DFT results

SiO2(101) (α-cristobalite, 4.9 single silanols/nm²), band of the bend of OH bonded to Hf and Si (one mode per cell) at the reacting site after the step Hf-O-H* + Hf(NMe2)4 → Hf-O-Hf(NMe2)3* + HNMe2 (earlier: HfCl4 binds at O-H and loses Cl as HCl, then H2O replaces the grafted group's Cl with OH, releasing HCl (three times)), 1.6 nm² supercell by r2SCAN+rVV10 (remark: such values missed their lab check in r2SCAN+rVV10; the product may have lower forms) -> harmonic wavenumber 999 cm-1